DFT results

## the aqueous cleavage of the Si-O bond of Si(OSiH3)2(SiH3)-OSiH3 (a cluster model of silicon's native oxide) by HF2⁻, 3 further explicit waters, etchant at 1 mol/L, associative path
LC-ωPBE-D3(BJ)/SMD//B3LYP-D4 results
remark: this method missed its lab check
free energy of activation ΔG_act (25 °C, max. rise from reactants or any prior minimum): 59.1 kJ/mol
log10 of the reaction rate per bond in 1/s from the Eyring equation at 25 °C with 1 M etchant: 2.4

## clean, distorted cubic TaN(100) surface, surface N atom (bonded to 4 Ta, and to C of the adsorbate; 0.5 Å above the adsorbate-free surface's top heavy atom) beside reacted hexafluorobutadiene (split into C4F2 (on N and Ta) and 4 × F (on Ta)), adsorption density 0.65 nm⁻²
r2SCAN on r2SCAN+rVV10 geometries results
remark: the thin slab distorts; the surface is metastable, as it has a lower form; other products may be lower
Bader atomic charge q(N) in the electronic ground state: -1.45 e
Bader atomic charge q(N) in the core-hole final state, hole charge counted: -1.30 e